Calculated properties

HSE06 hybrid DFT predicts that PdRu6 (R-3m) has an E_form of 0.15 eV atom⁻¹.
DFT (PBEsol) gives Ta3In2Te6 (R32) an E_form of -0.28 eV atom⁻¹.
SOGGA gives RbKLiAs (P2_1/m) (remark: doubtful: it includes the strain energy of another functional's geometry) an E_form of -0.38 eV atom⁻¹.
r2SCAN meta-GGA predicts that Ni2Mo2AgCu3 (P4mm) has an E_form of 0.14 eV atom⁻¹.
DFT-LDA predicts that Ti2MnCoSb2 (R3m) (remark: doubtful: it includes the strain energy of another functional's geometry) has an E_form of -0.39 eV atom⁻¹.
DFT-LDA predicts that Ta2W3TiC6 (P4mm) (remark: doubtful: it includes the strain energy of another functional's geometry) has an E_form of -0.35 eV atom⁻¹.
AM05 gives SrMg5Te6 (C2/m) (remark: doubtful: it includes the strain energy of another functional's geometry) an E_form of -0.96 eV atom⁻¹.
WC predicts that InAl3PAs3 (P3m1) (remark: doubtful: it includes the strain energy of another functional's geometry) has an E_form of -0.40 eV atom⁻¹.
DFT (PBEsol) predicts that SnPtSe4 (Imma) has an E_form of -0.38 eV atom⁻¹.
RPA@r2SCAN predicts that zinc metasilicate (R-3c) has an E_form of -2.35 eV atom⁻¹. When ZnSiO3 (phase not stated) is measured, the formation enthalpy is -306.95 kcal/mol (298 K).
OFR2 gives NbCu2 (P6/mmm) an E_form of -0.03 eV atom⁻¹.
DFT (PBEsol) gives Ti5Rh3 (Im-3m) an E_form of -0.63 eV atom⁻¹.